DFT results

Fe4Co3Ge (space group R-3m)
functional: Meep, on r²SCAN
wire-grid extinction ratio at 365 nm: 27.4 dB
wire-grid transmittance at 365 nm: 67 %

Ca2InGe2 (space group P4/mbm, #127), gap: HSE06, wavelength: 365, period: 100, width: 30, height: 150
functional: Meep, on PBEsol
wire-grid extinction ratio at 365 nm: 27.6 dB
wire-grid transmittance at 365 nm: 67 %

Sc3ZrO (space group P4/mmm, #123)
functional: Meep, on r²SCAN
wire-grid extinction ratio at 365 nm: 21.5 dB
wire-grid transmittance at 365 nm: 64 %

ThSc2Mg (space group P4/mmm)
functional: Meep, on r²SCAN
wire-grid extinction ratio at 365 nm: 22.1 dB
wire-grid transmittance at 365 nm: 67 %

Sc5Sb4S (space group I4/mmm, #139)
functional: Meep, on r²SCAN
wire-grid extinction ratio at 365 nm: 26.7 dB
wire-grid transmittance at 365 nm: 65 %

Sc2MgZn3 (space group P-3m1, #164)
functional: Meep, on r²SCAN
wire-grid extinction ratio at 365 nm: 28.7 dB
wire-grid transmittance at 365 nm: 66 %

Ca3Cu2Al7 (space group R-3m, #166)
functional: Meep, on r²SCAN
wire-grid extinction ratio at 365 nm: 28.0 dB
wire-grid transmittance at 365 nm: 69 %

AlGeO3 (space group P-31m, #162)
functional: Meep, on r²SCAN with the gap of HSE06
wire-grid extinction ratio at 365 nm: 0.0 dB
wire-grid transmittance at 365 nm: 96 %

ScTiB4 (space group P6/mmm)
functional: Meep, on r²SCAN
wire-grid extinction ratio at 365 nm: 27.9 dB
wire-grid transmittance at 365 nm: 65 %

Hf4GaC3 (space group P63/mmc, #194)
functional: Meep, on r²SCAN
wire-grid extinction ratio at 365 nm: 25.5 dB
wire-grid transmittance at 365 nm: 65 %

Nd6TbTe8 (space group Fm-3m, #225)
functional: Meep, on r²SCAN
wire-grid extinction ratio at 365 nm: 12.8 dB
wire-grid transmittance at 365 nm: 74 %

Ra2Mn2Bi2O (space group P63/mmc, #194)
functional: Meep, on r²SCAN+rVV10 with the gap of HSE06
wire-grid extinction ratio at 365 nm: 22.6 dB
wire-grid transmittance at 365 nm: 66 %

TiCr2Po4 (space group C2/m, #12)
functional: Meep, on r²SCAN
wire-grid extinction ratio at 365 nm: 26.4 dB
wire-grid transmittance at 365 nm: 66 %

HfZr2Ir3 (space group Immm), gap: HSE06, wavelength: 365, period: 100, width: 30, height: 150
functional: an index that was given by hand
remark: with an index that was given by hand
wire-grid extinction ratio at 365 nm: 32.9 dB
wire-grid transmittance at 365 nm: 66 %
film's refractive index n at 365 nm: 2.68
film's extinction coefficient k at 365 nm: 2.87

CuPt-ordered GaAlAs2 (space group R3m)
functional: Meep, on r²SCAN+rVV10 with the gap of HSE06
wire-grid extinction ratio at 365 nm: 20.1 dB
wire-grid transmittance at 365 nm: 68 %

Ba4Nb25O40 (space group P2/m, #10)
functional: Meep, on r²SCAN
wire-grid extinction ratio at 365 nm: 11.9 dB
wire-grid transmittance at 365 nm: 70 %

Sc4CoTe (space group Pnma, #62), gap: HSE06, wavelength: 365, period: 100, width: 30, height: 150
functional: Meep, on r²SCAN+rVV10
wire-grid extinction ratio at 365 nm: 25.0 dB
wire-grid transmittance at 365 nm: 65 %

AgCu3V4O12 (space group Im-3, #204)
functional: Meep, on r²SCAN+U
wire-grid extinction ratio at 365 nm: 16.5 dB
wire-grid transmittance at 365 nm: 69 %

Ag2HgSnTe4 (space group I-42m)
functional: Meep, on r²SCAN
wire-grid extinction ratio at 365 nm: 24.3 dB
wire-grid transmittance at 365 nm: 67 %

Ba4TiNb9O18 (space group P4/mmm, #123)
functional: Meep, on r²SCAN
wire-grid extinction ratio at 365 nm: 13.1 dB
wire-grid transmittance at 365 nm: 66 %

YMnSi (space group P4/nmm, #129)
functional: Meep, on r²SCAN
wire-grid extinction ratio at 365 nm: 24.7 dB
wire-grid transmittance at 365 nm: 65 %

VMo4Si3 (space group I4/mcm)
functional: Meep, on r²SCAN
wire-grid extinction ratio at 365 nm: 37.2 dB
wire-grid transmittance at 365 nm: 65 %

Ba2Ir3O8 (space group C2/m), gap: own, wavelength: 365, period: 100, width: 30, height: 150
functional: Meep, on r²SCAN with the gap of VASP's r²SCAN
wire-grid extinction ratio at 365 nm: 7.1 dB
wire-grid transmittance at 365 nm: 81 %

IrAu7 (space group Fm-3m, #225)
functional: Meep, on r²SCAN
wire-grid extinction ratio at 365 nm: 20.1 dB
wire-grid transmittance at 365 nm: 64 %